We ran DFT-PBE on Ga3AlN3As (P3m1) and found that its near-Fermi-level density of states (DOS, window half-width ≈ 0.2 eV) is 0.158 states/eV per atom.
We ran DFT-r2SCAN on indium sesquioxide (In2O3) (R-3) (remark: doubtful) and found that its orientationally averaged effective hole mass (harmonic average) is 1.923 m_0.